Crystal; System; Theory; Remark; ²⁹Si isotropic hf coupling (Axx + Ayy + Azz)/3 [MHz]; b(²⁹Si) (A∥ = a + 2b) [MHz]
diamond cubic Si; substitutional Al adjacent to substitutional B, charge -1, spin 1/2, about C3v symmetry, nucleus: Si with 3 Si at 2.34 to 2.37 Å and 1 Al at 2.46 Å, 3.99 Å from the atom with the most spin, mean of 3 alike; DD-PBE0 on HSE06 geometries; "probably depends on the cell's size; the isotropic part lacks core polarization"; -2.31; -2.18